First-principles data

Task: estimate the rev-vdW-DF2 result for Ru(dmbd)(CO) adsorbed on Ru(0001) (dmbd: 2,3-dimethylbutadiene).
Answer: shortest adsorbate-surface Ru-Ru bond length 2.42 Å, shortest adsorbate-to-substrate C–Ru bond distance 2.10 Å, maximum Ru-C bond length within the adsorbate 2.23 Å, r_max(C–C), adsorbate-internal bonds 1.52 Å and internal C-O bond length of the adsorbate 1.19 Å